First-principles data

Task: estimate the r2SCAN+rVV10 result for Sc3InN(100) [Pm-3m] on top of Ag2SiS3(001) [P21/c].
Answer: minimum atom–atom distance between film and substrate 2.50 angstrom and interfacial dipole -0.895 eV

Task: estimate the r2SCAN+rVV10 result for WS2 on GeH.
Answer: binding energy between the layers 10.1 meV/Å^2, interface spacing 2.66 angstrom and interfacial dipole 0.000995 eV

Task: estimate the r2SCAN+rVV10 result for Al(110) [Fm-3m] on top of La4O4Se3(100) [Amm2] (remark: this method failed a lab check: work of separation).
Answer: work of separation 0.876 J/m2

Task: estimate the r2SCAN+rVV10 result for NdPt2(111) [Fd-3m] on top of Ba3Nb2O8(0001) [R-3m].
Answer: minimum atom–atom distance between film and substrate 2.32 angstrom and interfacial dipole 2.47 eV